{"formula": "reaction Hf(NH2)CpCl* → HfCpCl* + NH2* on Hf/N-terminated HfN(100)", "xc": "harmonic transition-state theory on r²SCAN+rVV10//rev-vdW-DF2", "remark": "the same calculation in rev-vdW-DF2 missed its lab check on barriers", "log10 of the forward rate constant in s⁻¹ (200 °C)": 2.2, "log10 of the forward rate constant in s⁻¹ (300 °C)": 4.1, "log10 of the forward rate constant in s⁻¹ (400 °C)": 5.3, "log10 of the backward rate constant in s⁻¹ (300 °C, per site at unit coverages)": 8.9}
{"formula": "the reaction HCOOH* → COOH* + H* on Ir(111) precovered with 1.9 (MeCp) per nm²", "case": "1.61 nm² cell", "xc": "harmonic transition-state theory on r²SCAN+rVV10//rev-vdW-DF2", "remark": "the same calculation in rev-vdW-DF2 missed its lab check on clean surfaces' barriers", "log10 of the forward rate constant in s⁻¹ (200 °C)": 8.6, "log10 of the forward rate constant in s⁻¹ (300 °C)": 9.1, "log10 of the forward rate constant in s⁻¹ (400 °C)": 9.4, "log10 of the backward rate constant in s⁻¹ (300 °C, per site at unit coverages)": 0.5}
{"formula": "AlH2–F bond-breaking step AlH2F* → AlH2* + F* on Al-terminated D023-ZrAl3(110)", "xc": "harmonic transition-state theory on optB88-vdW//rev-vdW-DF2", "remark": "the same calculation in rev-vdW-DF2 missed its lab check on barriers", "log10 of the forward rate constant in s⁻¹ (200 °C)": 7.6, "log10 of the forward rate constant in s⁻¹ (300 °C)": 8.6, "log10 of the forward rate constant in s⁻¹ (400 °C)": 9.3, "log10 of the backward rate constant in s⁻¹ (300 °C, per site at unit coverages)": 10.5, "log10 of the reaction probability per collision from the gas (300 °C)": 0.0}
{"formula": "RhCl(CO)2(ads) → Rh(CO)2(ads) + Cl(ads) on Rh(111) at a C2H5 precoverage of 5.0 nm⁻²", "case": "supercell area of 1.01 nm²", "xc": "harmonic transition-state theory on rev-vdW-DF2", "remark": "this method missed its lab check on clean surfaces' barriers; the layer rearranges into a higher form than its reference, and a lower one may exist; may be too fast, as any rise to the separated fragments isn't counted", "log10 of the forward rate constant in s⁻¹ (200 °C)": 11.7, "log10 of the forward rate constant in s⁻¹ (300 °C)": 11.9, "log10 of the forward rate constant in s⁻¹ (400 °C)": 12.1}